Simulation summary

InSbTe₄ (C2/m) by PET-OMAD-S (machine-learned potential) -> energy of formation -0.13 eV per atom
TaNi₆Zn (P6̄m2) by SCAN+rVV10 -> energy of formation -0.19 eV per atom
La₂AgIn₃ (P3m1) by r²SCAN -> energy of formation -0.63 eV per atom
Ga3AlPN3 (Pm) by PBEsol -> energy of formation -0.55 eV per atom
LiIn₂AsTe₂ (I4̄m2) by PBEsol+D3 -> energy of formation -0.45 eV per atom
LiCu2VS4 (P-42m) by LDA -> energy of formation -0.86 eV per atom
ZnSnAsSb (I2₁2₁2₁) by r²SCAN -> energy of formation -0.16 eV per atom
In₂AlGaS₄ (I4̄2m) by r2SCAN+SOC -> energy of formation -0.88 eV per atom
Ag10SiGe (Imm2) by HSE06 -> energy of formation 0.11 eV per atom
TiMoSi (Fmmm) by r²SCAN -> energy of formation -0.58 eV per atom
Ir₃Ga (I4/mcm) by PET-OMAD-S (machine-learned potential) -> energy of formation -0.14 eV per atom
Au2CdSiSe4 (I-42m) by rSCAN (remark: doubtful: it includes the strain energy of another functional's geometry) -> energy of formation -0.28 eV per atom
V3Ta2NbC6 (P4mm) by SevenNet-0 (machine-learned potential) -> energy of formation -0.51 eV per atom
Rb₂KTlCl₄ (P2/m) by PBEsol -> energy of formation -1.74 eV per atom
Rh₂Ni₄In₂BC (I4/mmm) by r2SCAN+rVV10 -> energy of formation -0.19 eV per atom
ZnPt2Si2 (C2/m) by LDA (remark: doubtful: it includes the strain energy of another functional's geometry) -> energy of formation -0.52 eV per atom
TaMo₂AlB₈ (P6/mmm) by MS-PBEl (remark: doubtful: it includes the strain energy of another functional's geometry) -> energy of formation -0.31 eV per atom
Cd₄Zn₂Al (I4/mmm) by optB86b-vdW -> energy of formation 0.15 eV per atom
Sc₅Co₄Pd (P4/mmm) by r2SCAN+rVV10 -> energy of formation -0.39 eV per atom
Sc6AsPS4 (C2/m) by r²SCAN -> energy of formation -2.01 eV per atom
Hf₃ZrSe₈ (P2/m) by HSE06 -> energy of formation -1.39 eV per atom
Rb₃NbO₄ (Imm2) by SCAN+rVV10 -> energy of formation -2.38 eV per atom
Na₂MnO₂ (P3̄m1) by r²SCAN -> energy of formation -1.54 eV per atom
Mg₃Ni₅PdSb₃ (Imm2) by r²SCAN -> energy of formation -0.25 eV per atom